formula & system & method & remark & result \\
\hline
substrate-free HfO2 film with a thickness of 4 cation layers, cut parallel to the (010) plane of the polar Pca21 crystal & polar axis c, with 2 × (O replaced by 2 F) on each face per 26 Å² cell & LDA on r²SCAN+rVV10 geometries & not checked against measurements & parent bulk phase energy with the monoclinic (P21/c) bulk set to zero 48.6 meV per cation \\
unsupported 6-cation-layer ZrO2 (100) slab cleaved from the centrosymmetric orthorhombic Pbcn phase & indexed on a 5.0 × 5.6 × 5.2 Å cell, bare & one-shot HSE06 on r²SCAN+rVV10 orbitals and geometries & not checked against measurements & parent bulk phase energy with the monoclinic (P21/c) bulk set to zero 108.6 meV per cation \\
substrate-free Hf0.5Zr0.5O2 film with a thickness of 8 cation layers, cut parallel to the (101) plane of the polar Pca21 crystal & polar axis c, Hf and Zr in alternate planes, bare & LDA on r²SCAN+rVV10 geometries & not checked against measurements & parent bulk phase energy with the monoclinic (P21/c) bulk set to zero 43.3 meV per cation; vacuum-level shift on going from the negatively to the positively polarised face -1.95 eV \\